Within DFT-PBEsol, SbNbO4 (Cmc2_1) ((001) in-plane biaxial strain of -1.6%) is found to have an energy relative to the unstrained cell of 4.925 meV/atom and a mean in-plane stress, positive in tension of -3.620 GPa.
Within MACE-MPA-0 (machine-learned potential), Mg2Hg2S3Se (R3m) (-2% biaxial strain in the (11-20) plane) is found to have an energy relative to the unstrained cell of 4.818 meV/atom and a mean in-plane stress, positive in tension of -1.465 GPa.
NaScBi2O6 (R3) ((0001) in-plane biaxial strain of +3%) was studied in DFT-PBEsol, where its energy relative to the unstrained cell equals 16.37 meV/atom and its mean in-plane stress, positive in tension equals 6.168 GPa.
stannite Cu2HgGeS4 (I-42m) (-0.5% biaxial strain in the (110) plane) was studied in DFT-r2SCAN, where its energy relative to the unstrained cell equals 0.419 meV/atom and its mean in-plane stress, positive in tension equals -0.680 GPa.
Within MACE-MPA-0 (machine-learned potential), Y6BiO12 (R-3) (uniaxial [0001] strain of -2.4%, laterally clamped) is found to have an energy relative to the unstrained cell of 6.258 meV/atom and a uniaxial stress, positive in tension of -5.940 GPa.
MgCdSSe (P3m1) ((0001) in-plane biaxial strain of +3%) was studied in DFT-r2SCAN, where its energy relative to the unstrained cell equals 12.26 meV/atom and its mean in-plane stress, positive in tension equals 2.460 GPa.
LaFClI (R3m) ((0001) in-plane biaxial strain of -1.5%) was studied in PET-MAD-S 1.6+D3(BJ) (machine-learned potential), where its energy relative to the unstrained cell equals 5.041 meV/atom and its mean in-plane stress, positive in tension equals -2.030 GPa.
Within MS-B86bl, Nb2O5 (C2/m) (+3% [001] uniaxial strain) (remark: doubtful: it relaxed to a cell whose proportions differ from the given one's by over 8%) is found to have an energy relative to the unstrained cell of 0.305 meV/atom and a uniaxial stress, positive in tension of 0.409 GPa.